Computed values

Q: What does r²SCAN+rVV10 give for Cs$_{3}$K(TeO$_{3}$)$_{2}$ (space group P$\bar{1}$, no. 2)?
A: The V/N is 23 Å³ per atom.

Q: What does r2SCAN give for the platinum hafnium nitride Pt$_{2}$Hf$_{8}$N$_{7}$ (space group R3m, no. 160)?
A: The V/N is 13 Å³ per atom.